DFT results

formula; case; method; remark; isotropic ⁶⁷Zn hyperfine coupling a [MHz]; axial ⁶⁷Zn hyperfine coupling b (A∥ = a + 2b) [MHz]
wurtzite zinc(II) oxide; Sb_Zn, charge +2, spin 1/2, about C3v symmetry, nucleus: Zn with 4 O at 1.93 to 2.11 Å, 3.31 Å from the atom with the most spin, mean of 3 alike; PBEsol on HSE06 geometries; "this charge is never the stable one; the isotropic part lacks core polarization"; -0.21; 0.40